First-principles data

r2SCAN on r2SCAN+rVV10 geometries predicts that an O atom (bonded to H and C) of intact adsorbed EtCOOH on Co(0001) (clean surface) (coverage 1.19 per nm²) has a net Bader charge of the oxygen atom in the ground state of -1.23 e, an O Bader charge (core-hole state, incl. hole charge) of -0.80 e and a number of electrons gained by the adsorbate on core-hole formation from Bader analysis, which overestimates the charge transfer of 0.79.
r2SCAN+rVV10 gives initially bare Ag(100), after adsorbing 18.1 O per nm² (1.33 nm² cell) (remark: a rebuilt layer, which a real surface needn't reach; from a provisional projection; the slab may be too thin) an ICOHP averaged over the bonds from added O to its Ag neighbours (5 bonded, one or more over 0.6 Å higher than the O) of -1.55 eV and a mean O–Ag bond index ICOBI for added O located more than 0.6 Å below the topmost of its 5 bonded Ag of 0.23.
r2SCAN+rVV10//rev-vdW-DF2 gives adsorbed CCHCHCHCO on Ir(100) (remark: the same calculation in rev-vdW-DF2 missed its lab check) a formation energy referenced to gas-phase CH4, H2O and H2 of 5.21 eV.
r2SCAN predicts that an O atom (bonded to 3 In; 3.75 Å from the defect) at interstitial H (charge -1; as a hydroxyl; nearest metals Zn at 2.4 Å, Zn at 2.5 Å, Zn at 2.5 Å, Zn at 2.5 Å and In at 3.1 Å) in a-In-Zn-O (cation ratio In:Zn = 1:2) (remark: such values missed their lab check; a learned potential made the glass; it may ionize in a larger cell; metals trap two of the electrons, and in HSE06 such forms are almost never as stable as charge +1; includes a lasting rearrangement of the glass) has a ¹⁷O C_Q of 3.30 MHz and an asymmetry η_Q of the quadrupole coupling tensor of 0.88.
PBEsol on r2SCAN+rVV10 geometries gives a freestanding Hf0.5Zr0.5O2 membrane with (110) faces and 8 cation layers, derived from the tetragonal P42/nmc polymorph (indexed on a 3.6 × 3.6 × 5.2 Å cell, Hf and Zr in alternate planes, with 2 H2O taken up on each face per 26 Å² cell) (remark: the same calculation in r2SCAN+rVV10 missed its lab check; the bare film is only metastable; it may have no barrier to the lower form; only metastable) an adsorption energy per H2O relative to the bare film (negative if favorable) of -1.670 eV.
r2SCAN gives a N–O defect pair (NSe–OSe) in 2H-WSe2 in P6_3/mmc, No. 194 (2H polytype, at the measured lattice, charge -1, C3v symmetry, atom: the defect's O, with 3 W and 1 N as neighbours) a largest principal self-force constant with all other atoms frozen of 20.6 eV/Å², a second-largest eigenvalue of the single-atom Hessian (all other atoms frozen) of 10.9 eV/Å² and an on-site force constant along the softest direction (all other atoms fixed) of 10.8 eV/Å².
HISS predicts that Bi on the Zr site (BiZr) in monoclinic ZrO2 in P2_1/c, No. 14 (net spin 1 μB at charge 0 and 0 μB at charge -1) (remark: one charge is never the lowest (negative U); such values missed their lab check) has an emission bandwidth at 0 K for electron capture by a center of charge 0 of 0.63 eV.
HISS predicts that an O dangling bond (backed by one Si) with added H near the interface of amorphous SiO2 on monolayer MoS2 (3.4 Å into the amorphous SiO2 from interface 2) (remark: one site in one model; a lower structure may be missing; the same calculation in HSE06 missed its lab check) has a passivation energy with atoms taken from or released to H2 molecules, E_F at mid-gap of 1L MoS2 (negative exothermic) of -3.21 eV.
HSE06 gives Ir on the W site (IrW) in WO3 in P2_1/c, No. 14 (remark: spin-orbit coupling matters here, and is left out; less sure for a partly filled d or f shell; the host's gap is unsure) a (0/-) defect level above the top of the valence band of 1.52 eV, a (0/-) defect level below the bottom of the conduction band of 1.65 eV, a (-/3-) defect level above the top of the valence band of 2.23 eV and a (-/3-) defect level below the bottom of the conduction band of 0.94 eV.
HSE06-D3(BJ)//r2SCAN+rVV10 predicts that the etch step *GaF + HF(g) → *GaF-F + H (on 1 P) (HF splitting its H-F bond; once the site has reacted with 1 HF) on (110)-oriented GaP with a clean surface (1.25 nm² cell) (remark: not checked against measurements; other bonds change too; the product isn't quite the equation's) has an energy barrier for the back reaction of 1.43 eV.
HSE06 on r2SCAN geometries gives a Ga atom (bonded to 4 O; 2.93 Å from the defect) at an O vacancy (charge +2; the missing O was bonded to 2 Ga and 1 Zn; nearest metals Zn at 2.8 Å, Ga at 2.9 Å, Ga at 3.0 Å, Zn at 3.0 Å and Ga at 3.3 Å) in amorphous Ga-Zn oxide (Ga:Zn = 1:2) (remark: such values missed their lab check; a learned potential made the glass; includes a lasting rearrangement of the glass) a C_Q(⁷¹Ga) of 25.9 MHz.
TASK predicts that N_Si–H complex near the SiO2/Si(001) interface (model 2) (8.3 Å into the Si from interface 1) (remark: one site in one model; shallow levels aren't counted; the passivant doesn't stay bonded at the defect) has a charge state stable for all Fermi levels in the Si band gap of 0.00 e.
rev-vdW-DF2 gives the reaction SiF3N(CH3)2* → SiF2N(CH3)2* + F* on Si-terminated HfSi(210) (axes b < c < a) (remark: the barrier may be too low, as DFT didn't follow the whole path; DFT didn't follow the whole path) a d(Si–F) at the transition state for the bond being cleaved of 2.37 angstrom, a magnitude of the imaginary frequency at the transition state in the rigid-slab approximation of 56 cm-1, a net atomic Bader charges summed over the adsorbate in the transition state of -1.00 e and a change in forward activation energy on including zero-point energy of -0.03 eV.
r2SCAN predicts that Hf on the Nb site (HfNb) in Nb2N in P-31m, No. 162 (rich limits set by the pure elements or spontaneous vacancies, ignoring other compounds) (remark: not checked against measurements) has a defect formation energy of dissolved Hf, Nb-rich chemical potentials, bulk Hf reference of -0.64 eV and a defect formation energy of dissolved Hf, N-rich chemical potentials, bulk Hf reference of -2.22 eV.
DD-PBE0 predicts that interstitial H in amorphous In-Ga-Sn-Zn oxide (In:Ga:Sn:Zn = 2:1:1:2) (Fermi level at the conduction band minimum, against ½H2) (remark: a learned potential made the glass; not checked against measurements; some of its traps are shallow in r2SCAN, and may ionise in a larger cell) has a standard deviation of the site-dependent formation energy for the charge state q = -1 of 0.50 eV.
HSE06-D3(BJ)//r2SCAN+rVV10 with a CCSD(T) cluster correction gives the etch step (*Si)(*SiF)SiF2 + H2O(g) → (*Si)SiF2(OH) + *SiHF (H2O breaking the Si-Si chain bond; once the site has reacted with 1 F2) on Si(110), with one F on each top Si atom (1.25 nm² cell) (remark: not checked against measurements) an energy change on adsorption of the intact reactant (negative if bound) of -0.39 eV and a ΔE (separated reactants → product) of -0.86 eV.